DFT results

| compound | case | functional | remark | bottleneck energy of the easiest permeation path through the glass, relative to the permeant in vacuum [eV] | energy barrier for diffusion along the easiest path through the glass (highest point minus lowest-energy site) [eV] |
|---|---|---|---|---|---|
| amorphous phase of TiSi2O6 | one Cl2 molecule, at one cell's bottleneck, in a ring of 1 Ti, 5 Si and 6 O atoms, centred 1.86 Å from the nearest atom of the undisturbed glass, closest contact Cl to O 2.69 Å | rev-vdW-DF2 on r2SCAN+rVV10 geometries | not checked against measurements; a learned potential made the glass; for the intact gas, which may also react with the glass | 2.12 | 2.45 |